HCOOH* → HCOO* + H* on Ru(0001) with 0.6 p-cymene molecules per nm² preadsorbed, 1.59 nm² cell, cymene: p-cymene by rev-vdW-DF2 (remark: not checked against measurements) → energy change of the surface reaction, each species adsorbed on its own -1.09 eV
otherwise H-saturated Si(110) surface, band of the bend of SiH bonded to three Si (4 modes per cell) beside the reacting site before the step SiH2Cl2(g) → SiH2Cl* + Cl* (at two bonded surface atoms (bare Ge and bare Ge)), lateral cell size 1.3 nm² by rev-vdW-DF2 → intensity-weighted average harmonic wavenumber 603 cm^-1